Simulation summary

We ran PBEsol in Quantum ESPRESSO on r²SCAN+rVV10 geometries on a freestanding (110)-oriented tetragonal HfO<sub>2</sub> (P42/nmc) thin film with a thickness of 2 cation layers (hkl for a 3.6 × 3.6 × 5.2 Å cell, adsorbate-free, in-plane cell optimized, symmetry enforced, areas quoted as cleaved) (remark: not checked against measurements; the film left that phase as it relaxed, and what it became depends on the search) and found that its slab energy in excess of the bulk crystal divided by the total area of both surfaces is 2.246 J m-2.

When a freestanding ZrO<sub>2</sub> membrane with (101) faces and 16 cation layers, derived from the polar oIII polymorph (Pca2_1) (bulk P ∥ c, clean slab, +/− faces set by P as cut) is calculated with LDA on r²SCAN+rVV10 geometries (remark: not checked against measurements; the film left that phase as it relaxed, and what it became depends on the search), the slab energy in excess of the bulk crystal divided by the total area of both surfaces is 1.977 J m-2, the E − E(bulk monoclinic P21/c) is 326.0 meV per cation and the electron potential energy in vacuum outside the positive polar surface minus that outside the negative one is 0.00 eV.

When a freestanding Hf<sub>0.5</sub>Zr<sub>0.5</sub>O<sub>2</sub> membrane with (111) faces and 5 cation layers, derived from the polar oIII polymorph (Pca2_1) (polar c axis, layer-by-layer Hf/Zr ordering, 1 adsorbed HF per face per 45 Å² surface unit cell) is calculated with LDA on r²SCAN+rVV10 geometries (remark: not checked against measurements; includes the effect of the field from its faces' net charge), the slab energy in excess of the bulk crystal and free HF at 0 K, divided by the total area of both surfaces is 0.724 J m-2, the energy with respect to the bulk monoclinic (P21/c) phase and isolated HF at 0 K is 248.4 meV per cation and the ΔE per adsorbed HF with respect to the clean film (negative when adsorption is favored) is -2.454 eV.

We ran HSE06 on r²SCAN+rVV10 geometries on a free-standing (100) film of 2 cation layers cut from body-centred tetragonal (P42/mnm) AlN (indexing cell: 5.3 × 5.3 × 3.1 Å, adsorbates: none) (remark: not checked against measurements; the film left that phase as it relaxed, and what it became depends on the search) and found that its slab energy in excess of the bulk crystal divided by the total area of both surfaces is 1.343 J m-2, its total energy with respect to the bulk wurtzite structure (space group P63mc) is 751.4 meV per cation and its magnitude of the vacuum-level offset between the two faces is 0.00 eV.